First-principles data

calculated (HF)2(HCl)(H2S)(NH2F) structure
functional: counterpoise-corrected MP2/CBS with CCSD(T) correction for pairs
relative many-body contribution to the interaction energy: 32.2 %
lowest monomer removal energy: 25.9 kJ/mol

(HF)2(HBr)3
functional: counterpoise-corrected MP2/CBS with CCSD(T) correction for pairs
relative many-body contribution to the interaction energy: 37.0 %
lowest monomer removal energy: 24.2 kJ/mol